Ga-site vacancy close to the interface of SiO2 on the polar GaN faces, 0.6-Å depth in GaN relative to interface 1, (0001) (Ga-polar) GaN face adjoining SiO2, bonded to 3 N plus 1 O atoms
functional: HSE06
remark: one site in one model; this method missed its lab check
isotropic N-14 hyperfine coupling of the atom with the most spin (charge state -1): 18.4 MHz

an O vacancy with added N near the interface of amorphous HfO2 on amorphous SiO2, 0.3 Å into the amorphous HfO2 from interface 1
functional: HSE06
remark: one site in one model; this method missed its lab check
isotropic N-14 hyperfine coupling of the atom with the most spin (charge state 0): 24.0 MHz